## PtS2 (platinum disulfide) in P-3m1
PBE+D3(BJ) results
bulk modulus: 61 GPa

## Li3AlN2 (lithium aluminum nitride) in I41/amd
PET-OMat-S+D3(BJ) (machine-learned potential) results
lowest optical phonon at the zone centre (negative if imaginary): -234.4 cm⁻¹

## Ti2La3N3O4 in I-4m2
LAK results
remark: doubtful: it includes the strain energy of another functional's geometry
energy of formation: -2.81 eV per atom

## V3WO8 in C2/m
r2SCAN results
density: 6.231 g/cm³
mean distance to the nearest neighbour: 1.927 Å
lattice constant a: 9.235 Å
lattice constant b: 5.818 Å
lattice constant c: 4.611 Å
β of the conventional cell: 90.94 °

## 2H-zinc sulfide
HSE06@PBE results
calculated band gap: 3.48 eV
lab value: band gap = 3.91 eV (2H, 2 K, gap at Gamma)

## Ag4InBi in R3
PET-OMat-S (machine-learned potential) results
elastic constant C44: 18.75 GPa
Poisson's ratio (Hill average): 0.347
longitudinal speed of sound in a polycrystal: 3.028 km/s
transverse speed of sound in a polycrystal: 1.464 km/s
elastic Debye temperature: 176.1 K

## MoNbSe2Te2, nanosheet, -3% in-plane biaxial strain
PBE results
calculated band gap: 0.00 eV

## Al2Ta3C3Si2 in R3m
PBEsol results
lattice constant a: 3.075 Å
lattice constant c: 46.63 Å
density: 8.990 g/cm³
mean distance to the nearest neighbour: 2.232 Å
shortest distance from C to its first shell of neighbours: 2.047 Å
longest distance from C to its first shell of neighbours: 2.252 Å